otherwise H-covered Si(001)-2×1 with rebonded SB steps, reaction CH3* + H* → CH4(g) (recombinative desorption) at the two atoms of the upper terrace's last dimer (Si-CH3 and Si-H), 4.73 nm² cell
functional: rev-vdW-DF2//r2SCAN+rVV10
remark: r2SCAN+rVV10 missed its lab check on barriers; a bare dimer is flat rather than buckled in some state
E_a: 2.69 eV
reverse barrier from the adsorbed products: 1.14 eV

CHOH adsorbed on Rh(211) precovered with 1.7 (Cp) per nm², 1.78 nm² cell
functional: rev-vdW-DF2
remark: this method missed its lab check on clean surfaces; the search may have missed a lower arrangement of the layer
ΔE_form with CH4, H2O and H2 gases as the energy reference: 0.70 eV

gaseous MnCl(CO), name: carbonylchloromanganese
functional: binary-encounter-Bethe (BEB) theory on G0W0 levels//ωB97X-D3(BJ)
remark: not checked against measurements
peak electron-impact total ionization cross section (TICS): 10.3 Å²
electron kinetic energy at the ionisation cross-section peak (E_peak): 84 eV

reaction TiI* → Ti* + I* on Al-terminated γ-TiAl(110) precovered with 17.5 Al per nm², slab cell with a surface area of 1.37 nm²
functional: r2SCAN+rVV10//rev-vdW-DF2
remark: this method puts whole depositions too far uphill; the slab's lower magnetic state isn't used
ΔE_r (each adsorbed species calculated separately): 0.66 eV

monolayer Ge2STe in the SnS structure, Ge and S on top, Ge and Te at the bottom, paraelectric reference structure, lattice constants of the ferroelectric phase
functional: HSE06 on r2SCAN+rVV10 geometries
remark: not checked against measurements
E_tot w.r.t. the polar form: 494.91 meV per 4-atom cell

o-HfO2 (Pca2_1), Lu dopant on a Hf site, charge 0, spin 1/2, about C1 symmetry, nucleus: Hf with 7 O at 2.05 to 2.20 Å, 3.17 Å from the atom with the most spin
functional: DD-PBE0 on HSE06 geometries
remark: a lower, rearranged state exists; the defect's images may have set the spin's place; the electron may be partly the host's own
spin-up minus spin-down electron count in the atom's Voronoi cell: -0.006 electrons

interstitial hydrogen in amorphous gallium zinc oxide (Ga:Zn = 1:2), 156-atom model no. 3
functional: HSE06 + transition-state theory with r2SCAN prefactors
remark: a learned potential made the glass; the activation energy is too high, to judge by measurements
log10 D (cm²/s) at 100 °C, q = +1: -18.3

SiH3Cl* → SiH2Cl* + H* over Si-terminated CoSi2(111) in the presence of 3.6 CO per nm², slab cell with a surface area of 1.12 nm²
functional: RPBE//rev-vdW-DF2
remark: not checked against measurements
ΔE_r (each adsorbed species calculated separately): -0.17 eV

additional Cl atom in a-Ti35Al15N50, in one cell, at the most stable site, with nearby atoms Al 2.30, Ti 2.59, Ti 2.60, Al 2.77 Å away
functional: r²SCAN
remark: a most stable site has a host atom moved to another place, and a lower one may have been missed; a learned potential made the glass
Cl net atomic charge (Bader partitioning): -0.86 e
approximate partial atomic volume of chlorine: 8.3 Å3
change in the cell's magnetic moment on adding Cl: -0.25 μ_B
max. host atom displacement (N moves most): 3.95 Å

CHOH* → HCO* + H* on Si-terminated HfSi(210) (b < c < a)
functional: rev-vdW-DF2
O–H distance in the transition state, breaking bond: 1.32 Å
ν_imag of the transition state (magnitude, slab frozen): 1433 cm-1
net atomic Bader charges summed over the adsorbate in the transition state: -1.57 e
zero-point energy contribution to the forward activation barrier: -0.17 eV

GaN (gallium nitride), Mn dopant on a Ga site next to a Sc dopant on a Ga site, charge +1, spin 3/2, about Cs symmetry, nucleus: Sc with 4 N at 2.04 to 2.12 Å, part of the defect, 3.16 Å from the atom with the most spin
functional: PBEsol on HSE06 geometries
remark: not checked against measurements; the sign means little, as η is near 1
eQV_zz/h at the ⁴⁵Sc nucleus: 6.05 MHz

2×1-reconstructed clean Si(001) surface at +3.0% biaxial in-plane strain, neutral S atom on Si's site, in-plane supercell area 2.51 nm²
functional: r2SCAN+rVV10
remark: this method missed its lab check; a bare dimer is flat rather than buckled in some state; its electronic state is in doubt; on this stretched face a flat dimer may be lower; the dopant has lost some of that site's bonds; the reference's carrier lies at the surface, so it depends on that one's depth
segregation energy from the ninth to the fourth atomic layer (between the dimer rows), negative if favourable: -0.26 eV
segregation energy from the ninth to the sixth atomic layer, negative if favourable: -0.22 eV

a-In–Ga–Zn–O with cation ratio In:Ga:Zn = 3:2:1, O atom (bonded to 2 In and 1 Ga; 3.87 Å from the defect) at interstitial H (charge +1; as a hydroxyl; nearest metals In at 2.6 Å, In at 2.6 Å, Ga at 2.6 Å, Ga at 2.7 Å and In at 3.0 Å)
functional: HSE06 on r2SCAN geometries
remark: such values missed their lab check; a learned potential made the glass
¹⁷O QCC (C_Q): 5.57 MHz

isolated slab with 6 metal-atom layers built from bulk P21/c Hf0.5Zr0.5O2 in the (-111) orientation, Hf and Zr in alternate planes, with 2 H2O taken up on each face, doped with 2 N for O and 1 O vacancy per 44 Å² cell, dopants in the second cation layer at the face with the higher vacuum level before doping
functional: r2SCAN+rVV10
remark: this method missed its lab check
energy change on dopant segregation from the middle of the slab (negative if energetically preferred): -0.046 eV per N

amorphous gallium zinc oxide with an atomic Ga:Zn ratio of 2:1, Ga atom (neighbours O at 1.88, 1.89, 1.91 and 2.34 Å; H at 1.58 Å; nearest metal Zn at 2.75 Å; 1.58 Å from the defect) at interstitial H (charge -1; as H on metal; nearest metals Ga at 1.6 Å, Zn at 1.9 Å, Ga at 3.0 Å, Ga at 3.3 Å and Ga at 3.6 Å)
functional: LAK on r2SCAN geometries
remark: such values missed their lab check; a learned potential made the glass; usually not the lowest form at this charge; includes a lasting rearrangement of the glass
quadrupole interaction constant C_Q of the ⁷¹Ga nucleus: -15.9 MHz
quadrupole asymmetry parameter η: 0.73

AlN(0001), with OH on three in four of the top Al atoms and H2O on the rest, Hf atom (bonded to 4 N, and to O of the surface) of intact adsorbed Hf(NMe2)4, coverage 1.00 per nm²
functional: r2SCAN+rVV10
remark: the slab has an unscreened polarization field; the surface is metastable, as it has a lower form; at best metastable, as a reacted form is lower
shortest Hf–N bond: 2.06 Å
maximum Hf–N bond length: 2.11 Å
Hf–O bond length to the surface: 2.41 Å
height above the topmost non-hydrogen atom of the adsorbate-free surface: 2.5 Å

hydroxylated (010) surface of β-Ga2O3 with OH densities of 5.8 nm⁻² (terminal) and 5.8 nm⁻² (bridging), surface O atom (bonded to H and 2 Ga, and to Zr of the adsorbate; donating an H bond to O; 1.7 Å below the adsorbate-free surface's top heavy atom) beside the adsorbed product of the step O-H* + Zr(NMe2)4 → O-Zr(NMe2)3* + HNMe2, surface concentration Γ = 0.73 nm⁻²
functional: HSE06 ΔSCF on r2SCAN+rVV10 geometries
remark: its lab check passed, but had no case like this; the product may have lower forms
O 1s binding energy (referenced to the vacuum level of the adsorbate-free surface, calibrated to one measured line): 537.31 eV
O 1s core-level shift with respect to the substrate line: 1.56 eV

bare ruthenium (0001) substrate, gain peak (mostly the antisymmetric C-H stretch of CH3 bonded to C; the higher in wavenumber of 2 such) in the infrared difference spectrum (after less before, reacting groups only, field normal to the surface, 20 cm-1 line width) of the step ZnEt2 → ZnEt* + Et*, 1.0 nm² per periodic cell
functional: r2SCAN+rVV10
remark: such values missed their lab check in r2SCAN+rVV10; the product may have lower forms
band position (harmonic approximation): 3069 cm-1

c-BN, vanadium dopant on a B site, charge 0, spin 1, about Td symmetry, nucleus: B with 4 N at 1.52 to 1.58 Å, 2.61 Å from the atom with the most spin, mean of 12 alike
functional: HSE06
¹¹B quadrupolar coupling constant C_Q: 0.34 MHz
η: 0.42
spin-up minus spin-down electron count in the atom's Voronoi cell: 0.010 electrons
l = 0 projected spin population in the atom's PAW sphere: 0.003 electrons
site-projected net spin of p character (PAW sphere): 0.006 electrons

B-Nb2O5 (C2/c), La on Nb's site, with the pure elements as reservoirs
functional: r2SCAN with HSE06 band edges
remark: not converged with the cell's size; not checked against measurements
formation energy with the Fermi level at midgap: 1.96 eV
favored charge state for the Fermi level at the gap center: -2 e

clean NiSi(010) (Pnma setting, b the shortest axis), F atom (in F4Ta; bonded to Ta, and to Si of the surface) of reacted TaF5 (split into F4Ta (on Si) and F (on Si)), surface concentration Γ = 0.89 nm⁻²
functional: PBEsol ΔSCF on r2SCAN+rVV10 geometries
remark: its lab check passed, but had no case like this; the thin slab distorts; the surface is metastable, as it has a lower form; other products may be lower
F 1s binding energy (referenced to the Fermi level, calibrated to one measured line): 686.34 eV

diamond-cubic Ge (Fd-3m), interstitial Cr, charge +1, 5 unpaired electrons
functional: PBEsol
radial distance R of the 4 nearest Ge atoms from Cr: 2.58 Å
5th to 10th shortest Cr–Ge interatomic distance: 2.87 Å

gas-phase reaction SiMe3(O2CH) → SiMe3 + O2CH
functional: a collision-limit estimate on CCSD(T)//PBE0-D3(BJ)
remark: not checked against measurements; a large T1 diagnostic; the program warned about an electronic state
log10 of an upper bound on the high-pressure rate constant in s⁻¹ at 200 °C: -39.0
log10 of an upper bound on the high-pressure rate constant in s⁻¹ at 300 °C: -28.9
log10 of an upper bound on the high-pressure rate constant in s⁻¹ at 400 °C: -21.8

CdTe (cadmium telluride) (F-43m), under uniaxial compression along [100], all other stress components relaxed
functional: r²SCAN
remark: past the first instability in r2SCAN
volumetric strain (expansion positive) under 30% compressive strain: -10.9 %